crystal  symmetry  functional  result
tetragonal Zn3PdCa2Ge4  P-4m2, #115  r2SCAN  interband contribution to ε2 at 0.5 eV 65; interband contribution to ε2 at 0.75 eV 32; interband contribution to ε2 at 1 eV 34; interband contribution to ε2 at 1.25 eV 23; interband contribution to ε2 at 1.5 eV 12; interband contribution to ε2 at 2 eV 14
hexagonal PdSc2Si3  P6/mmm, #191  r2SCAN  DOS(EF) 0.46 per eV per atom
La2Ag3Ga4Al  P-4m2  r2SCAN  mean Bader atomic volume of lanthanum 23.3 Å3; mean Bader atomic volume of silver 22.4 Å3; mean Bader atomic volume of gallium 20.3 Å3; mean Bader atomic volume of aluminum 14.2 Å3
tetragonal CuSrAs2  P4/nmm, #129  r2SCAN  ρλ product along the least favorable axis 134 ×10⁻¹⁶ Ω m²
monoclinic NiC4O4·4H2O  C2/c, #15  r²SCAN+U+rVV10  ΔHf -0.93 eV per atom
monoclinic TiHfCa2N4  P2/m, #10  r2SCAN  ΔE_hull 37 meV atom⁻¹; crystal binding energy relative to isolated atoms 5.99 eV per atom; ρ_calc 6.13 g/cm³; ΔHf (incl. SOC) -1.692 eV per atom
trigonal Ga2ZnLa3  P-3m1, #164  r2SCAN  principal component of the electric field gradient at the zinc site 0.24 ×10²¹ V/m²; ηQ(Zn) 0.00; absolute value of eQV_zz/h at the zinc nucleus 0.713 MHz; highest-frequency Zn NQR line 0.214 MHz
stibivanite-2O (VSb2O5)  -  r²SCAN+U  bulk modulus B0 27 GPa
ZnPtF6  P-31c  r²SCAN + spin-orbit coupling  spin splitting of the valence band 0.00 meV; VB spin-splitting coefficient α 0.00 eV Å; conduction band spin-splitting energy 0.00 meV; conduction-band spin-splitting constant α 0.00 eV Å
PrAuSb2  P4/nmm  r²SCAN+rVV10  interband contribution to ε2 at 3 eV 17; interband contribution to ε2 at 5 eV 6.9
orthorhombic HfMnBa2Te5  Cmc21, #36  r²SCAN+rVV10 shifted to the HSE06 gap  long-wavelength index of refraction 2.93; electronic part of the relative permittivity (εel) 8.57; real refractive index (589 nm) 3.51; long-wavelength birefringence 0.252; birefringence (λ = 589 nm) 0.399; direct absorption edge (α = 1 μm⁻¹) 1.17 eV
monoclinic Al10Si2O19  Pm, #6  HSE06  computed E_gap 5.79 eV